[MS2] carbon, sheet, 2L, parallel orientation, C eclipsing C (remark: doubtful): electron work function = 4.05 eV
[PBE+D3] InSbTe3, sheet, bilayer, 0° twist, Te atop Sb (remark: doubtful): electron work function = 4.41 eV
[LDA] HgGeSe2, sheet, 180°-twisted bilayer with Se in the hollow position (remark: doubtful): electron work function = 5.82 eV
[PBE+rVV10L] tantalum disulfide, sheet, bilayer, one layer rotated by 180°, S directly above Ta: electron work function = 5.96 eV
[rev-vdW-DF2] boron antimonide, sheet, 2L, parallel orientation, Sb eclipsing Sb (remark: doubtful): electron work function = 4.52 eV
[LDA] CrSe2, sheet, two layers, turned 180°, Se over Cr: electron work function = 5.76 eV
[SCAN] niobium diselenide, sheet, 2L, parallel orientation, Se eclipsing Se: electron work function = 5.67 eV
[rVV10] GeGaSbTe4, sheet, two layers, turned 180°, Te over Sb (remark: doubtful): electron work function = 5.04 eV
[PBE+D3(BJ)] niobium disulfide, sheet, 2L, parallel orientation, S eclipsing S: electron work function = 6.08 eV
[PBE+D3] SnTe2, sheet, two layers, parallel, Te over a deeper Te: electron work function = 4.68 eV
[GGA-PBEsol] ZrSeTe, sheet, bilayer, 0° twist, Se atop Te: electron work function = 4.99 eV
[RPBE] Pt2STe, sheet, two layers, turned 180°, S over Te (remark: doubtful): electron work function = 4.41 eV